Computed values

MoRhPd2 (space group R3m) by r²SCAN → bare intraband plasma frequency ħω_p 6.61 eV, minimum unscreened plasma energy over polarizations 4.44 eV, lowest volume plasmon energy E_p 9.49 eV, plasmonic quality factor −ε_1/ε_2 at 633 nm 0.47, fraction of incident sunlight absorbed by an opaque specimen 25 %, daylight transmittance of a 10 nm film 12 %
LaBi2TaO7 (space group No. 74) by r²SCAN → Pugh ratio (K/G) 2.12, speed of sound (longitudinal) 5.26 km s⁻¹, transverse sound velocity 2.83 km s⁻¹, Debye-averaged speed of sound 3.16 km s⁻¹, θ_D 382 K, theoretical minimum κ_L 1.0 W/mK
Ce2ReC2 (space group Pnma) by r²SCAN (remark: metallic, and in good metals electrons carry most of the heat) → Pugh ratio (K/G) 1.78, speed of sound (longitudinal) 4.49 km s⁻¹, transverse sound velocity 2.55 km s⁻¹, Debye-averaged speed of sound 2.83 km s⁻¹, θ_D 325 K, theoretical minimum κ_L 0.79 W/mK
VFeRu (space group P-3m1), 99Ru Mössbauer spectrum by r²SCAN → chemical isomer shift of Ru relative to ruthenium metal 0.12 mm/s, quadrupole coupling eQV_zz at the Ru site 0.19 mm/s, principal component of the electric field gradient at the ruthenium site 2.50 ×10²¹ V/m², quadrupole asymmetry parameter for ruthenium 0.00
Mg3Pt2Zn (space group Cmmm) by r²SCAN → N(E_F) with SOC 0.31 per eV per atom, atomization energy per atom with SOC 3.43 eV atom⁻¹
Na3EuBr6 (space group No. 146) by r²SCAN+rVV10 → valence-band hole effective mass within the ab plane 3.3 m0, effective hole mass along the crystallographic c axis 1.3 m0
C10H6N2S3 (space group No. 4) by r²SCAN+rVV10 shifted to the HSE06 gap → 589 nm index of refraction with vibration direction approximately normal to (100) 1.76, index of refraction at 589 nm for light polarized 3° from the c-axis 2.19, index of refraction for b-polarized light (589 nm) 2.61
BaMg2Ga3 (space group No. 63) by r²SCAN → bare intraband plasma frequency ħω_p 3.21 eV, minimum unscreened plasma energy over polarizations 2.68 eV, lowest volume plasmon energy E_p 11.69 eV, plasmonic quality factor −ε_1/ε_2 at 633 nm 0.01, fraction of incident sunlight absorbed by an opaque specimen 40 %, daylight transmittance of a 10 nm film 16 %
Ti5GaAs2 (space group No. 140) by r²SCAN → n(Ti 3d) per atom summed over filled states 3.0, occupied Ti 3d band centre relative to E_F -1.62 eV, n(Ga 4s) per atom summed over filled states 1.1, occupied Ga 4s band centre relative to E_F -7.19 eV, n(Ga 4p) per atom summed over filled states 2.6, occupied Ga 4p band centre relative to E_F -2.97 eV
K3Bi2MnSe6 (space group No. 12) by r²SCAN+rVV10 → total magnetic moment per atom 0.33 μ_B/atom
Na2Hf(BO3)2 (space group No. 148) by r²SCAN + SOC → spin splitting ΔE_VB 0.00 meV, spin-splitting parameter α of the valence band 0.00 eV Å, CB spin splitting 0.00 meV, coefficient α of the linear-in-k spin splitting in the conduction band 0.00 eV Å
Mn7Al12 (space group No. 2) by r²SCAN → normalized volume derivative of the magnetic moment, (V/M)(dM/dV) 1.36, hydrostatic bulk modulus 95.7 GPa